Computed values

amorphous InGaZnO$_{4}$, H atom (neighbours Ga at 2.09 Å (which has 3 O); nearest O at 2.67 and 2.75 Å; H at 0.774 Å) at an O vacancy holding two H (charge +1; as H2; the missing O was bonded to 2 In and 1 Ga; nearest metals In at 2.1 Å, Ga at 2.3 Å, In at 3.0 Å, Ga at 3.7 Å and Ga at 3.8 Å) | LAK on r2SCAN geometries (remark: not checked against measurements; a learned potential made the glass; it may ionize in a larger cell; this form is never the stable one in HSE06) | isotropic part of the ¹H hyperfine tensor -13.2 MHz | ¹H A-tensor principal value (smallest by absolute value) 8.1 MHz | A$_{mid}$(¹H) (hyperfine principal value of intermediate magnitude) -23.8 MHz | ¹H hyperfine interaction along the principal axis of strongest coupling -23.9 MHz